* C at the Σ5 (001) twist grain boundary in bcc Mo, one solute atom per 0.99 nm²: r²SCAN (remark: only its sign was checked against measurements) Rice-Wang change in work of separation per solute atom, solute left in its as-cleaved position (negative if embrittling) 0.23 eV, Δ(2γ_int), solute left at its as-cleaved site 0.04 J/m^2
* hcp-Ru STGB (11-23)[1-100] with P solute, A = 0.83 nm² per solute: RPBE (remark: only its sign in r2SCAN was checked against measurements) Rice-Wang change in work of separation per solute atom, solute left in its as-cleaved position (negative if embrittling) -1.46 eV
* Sb solute atom at the [001] symmetric tilt Σ5 (310) grain boundary in face-centred cubic Cu, A = 0.81 nm² per solute: PBEsol (remark: only its sign in r2SCAN was checked against measurements) Rice-Wang change in work of separation per solute atom, solute left in its as-cleaved position (negative if embrittling) -0.74 eV
* Co_Ni at the Σ5 (310)[001] STGB of CsCl-type NiAl, A = 0.78 nm² per solute: r²SCAN (remark: not checked against measurements; the host has moments that may be an artifact) Rice-Wang ΔW_sep per solute, most favorable free-surface site on either side of the fracture (< 0 embrittling) -0.04 eV, segregation-induced change in ideal work of fracture per unit area, solute at its most stable site on either fracture surface -0.01 J/m^2, E_seg^FS (substitutional in bulk NiAl → lowest-energy site on either fracture surface, negative = bound) -0.07 eV
* Mg at the Cu/TiN coincidence phase boundary with (111) planes facing each other and N-terminated TiN, 1 solute per 0.66 nm², 4:3 surface unit cell match, twist angle 30°, TiN strain -2.4% and -2.4%: PBEsol (remark: the same calculation in r2SCAN missed its lab check; an idealized interface, with no sites tried inside the TiN; the two sides sheared, so it depends on the coverage) effect of solute on work of separation, per solute atom, Rice-Wang (positive = cohesion-enhancing, negative = embrittling), TiN-side fracture surface carrying the solute -1.83 eV
* manganese substituted for silicon at the (110) twin boundary in MnP-structured NiSi, A = 0.68 nm² per solute: RPBE (remark: not checked against measurements; the fracture surfaces are metastable) Rice-Wang change in work of separation per solute atom, solute left in its as-cleaved position (negative if embrittling) 0.24 eV
* O at the Σ3 (112)[1-10] symmetric tilt grain boundary in fcc Rh, one solute atom per 0.71 nm²: RPBE (remark: only its sign in r2SCAN was checked against measurements) Rice-Wang change in work of separation per solute atom, solute left in its as-cleaved position (negative if embrittling) -2.19 eV
* F at the Σ5 (310)[001] symmetric tilt grain boundary in fcc Ir, one solute atom per 0.94 nm²: RPBE (remark: only its sign in r2SCAN was checked against measurements; a lower, rearranged form isn't counted) Rice-Wang ΔW_sep per solute, most favorable free-surface site on either side of the fracture (< 0 embrittling) -3.37 eV